Simulation summary

With r2SCAN+rVV10, we obtain for Ir(110) (Fm-3m) covered by Nb3S4(10-10) (P63/m) a work of separation of 2.78 J m⁻², a shortest nearest-neighbour distance across the interface of 2.28 angstrom and a work function difference (Nb3S4 minus Ir) of -1.47 eV.
Calculations on W(110) (Pm-3n) covered by Ag(110) (Fm-3m) with r2SCAN+rVV10 yield a work of separation of 3.15 J m⁻², a shortest nearest-neighbour distance across the interface of 2.71 angstrom and a work function difference (Ag minus W) of -0.524 eV.
Calculations on Pm-3m HoHg(110) on R-3m Bi2Se3(0001) with r2SCAN+rVV10 (remark: this method failed a lab check: work of separation) yield a work of separation of 1.59 J m⁻².
Calculations on LiZnN(110) (F-43m) covered by Fe2B(101) (I4/mcm) with r2SCAN+rVV10 (remark: this method failed a lab check: work of separation) yield a work of separation of 2.66 J m⁻².
With r2SCAN+rVV10, we obtain for NiSi(011) (Pnma) covered by C(0001) (P63/mmc) a work of separation of 0.367 J m⁻², a shortest nearest-neighbour distance across the interface of 3.20 angstrom and a work function difference (C minus NiSi) of -0.249 eV.
With r2SCAN+rVV10, we obtain for ThP(100) (Fm-3m) covered by Li(100) (Im-3m) a work of separation of 0.935 J m⁻², a shortest nearest-neighbour distance across the interface of 2.35 angstrom and a work function difference (Li minus ThP) of 0.179 eV.
Calculations on NiCl2(0001) (R-3m) covered by Ag(111) (Fm-3m) with r2SCAN+rVV10 (remark: this method failed a lab check: work of separation) yield a work of separation of 0.481 J m⁻².
Calculations on CsPbBr3(010) (Pnma) covered by LaSF(101) (P4/nmm), fit 2 with r2SCAN+rVV10 yield a work of separation of 0.802 J m⁻², a shortest nearest-neighbour distance across the interface of 2.65 angstrom and an interface dipole potential step ΔV of -0.383 eV.
Calculations on SrMg2Bi2(0001) (P-3m1) covered by ZrS2(0001) (P-3m1) with r2SCAN+rVV10 yield a work of separation of 0.576 J m⁻², a shortest nearest-neighbour distance across the interface of 2.58 angstrom and an interface dipole potential step ΔV of 1.53 eV.
With r2SCAN+rVV10, we obtain for Im-3m Na(100) on Cmcm BaPd(111), fit 3 a work of separation of 0.677 J m⁻², a shortest nearest-neighbour distance across the interface of 2.86 angstrom and a work function difference (Na minus BaPd) of -0.0160 eV.
Calculations on HfRu(100) (Pm-3m) covered by Mo3Si(100) (Pm-3n), fit 2 with r2SCAN+rVV10 yield a work of separation of 4.36 J m⁻², a shortest nearest-neighbour distance across the interface of 2.30 angstrom and a work function difference (Mo3Si minus HfRu) of 0.0708 eV.
Calculations on RuSi(110) (P213) covered by Mg2Ge(110) (Fm-3m), fit 4 with r2SCAN+rVV10 yield a work of separation of 2.42 J m⁻², a shortest nearest-neighbour distance across the interface of 2.36 angstrom and an interface dipole potential step ΔV of -1.42 eV.
With r2SCAN+rVV10, we obtain for R-3m BaTiF6(01-12) on Pm-3m BaSnO3(110) a work of separation of 1.57 J m⁻², a shortest nearest-neighbour distance across the interface of 1.73 angstrom and an interface dipole potential step ΔV of -0.759 eV.
Calculations on RuGa2(010) (Fddd) covered by NbGe2(0001) (P6222) with r2SCAN+rVV10 (remark: this method failed a lab check: work of separation) yield a work of separation of 3.48 J m⁻².
With r2SCAN+rVV10, we obtain for W(110) deposited on WC-terminated W2C(110) a work of separation of 5.15 J m⁻², a work of adhesion (capped at twice the metal surface energy) of 5.15 J m⁻², a contact angle of 71.5 degrees and an interfacial distance of 1.50 angstrom.
With r2SCAN+rVV10, we obtain for InAs(110) (F-43m) covered by Ca3BiN(110) (Pm-3m) a work of separation of 0.751 J m⁻², a shortest nearest-neighbour distance across the interface of 2.19 angstrom and an interface dipole potential step ΔV of -2.67 eV.
With r2SCAN+rVV10, we obtain for MoS2(0001) (P63/mmc) covered by InAs(111)A (F-43m) a work of separation of 0.373 J m⁻², a shortest nearest-neighbour distance across the interface of 3.21 angstrom and an interface dipole potential step ΔV of -0.342 eV.
With r2SCAN+rVV10, we obtain for CdP2(100) (Pna21) covered by Xe(111) (Fm-3m) a work of separation of 0.169 J m⁻², a shortest nearest-neighbour distance across the interface of 3.89 angstrom and an interface dipole potential step ΔV of -0.244 eV.
With r2SCAN+rVV10, we obtain for MgAu(111) (Pm-3m) covered by WSi2(110) (I4/mmm) a work of separation of 2.56 J m⁻², a shortest nearest-neighbour distance across the interface of 2.47 angstrom and a work function difference (WSi2 minus MgAu) of -0.0692 eV.
Calculations on Sr(0001) (P63/mmc) covered by Li(111) (Im-3m) with r2SCAN+rVV10 yield a work of separation of 0.851 J m⁻², a shortest nearest-neighbour distance across the interface of 3.31 angstrom and a work function difference (Li minus Sr) of 0.0981 eV.
Calculations on SrAl4O7(110) (C2/c) covered by MoS2(0001) (P63/mmc) with r2SCAN+rVV10 yield a work of separation of 0.432 J m⁻², a shortest nearest-neighbour distance across the interface of 2.57 angstrom and an interface dipole potential step ΔV of -0.210 eV.
Calculations on ZrO2(100) (Pca21) covered by AgTaF6(001) (P42/mcm) with r2SCAN+rVV10 yield a work of separation of 1.58 J m⁻², a shortest nearest-neighbour distance across the interface of 1.94 angstrom and an interface dipole potential step ΔV of -0.188 eV.
Calculations on Pnnm CrB4(001) on R-3m Sr3V2O8(0001) with r2SCAN+rVV10 (remark: this method failed a lab check: work of separation) yield a work of separation of 1.10 J m⁻².
Calculations on P212121 Ag2SiO3(011) on P42/mnm TiO2(100) with r2SCAN+rVV10 yield a work of separation of 1.08 J m⁻², a shortest nearest-neighbour distance across the interface of 1.97 angstrom and an interface dipole potential step ΔV of -1.60 eV.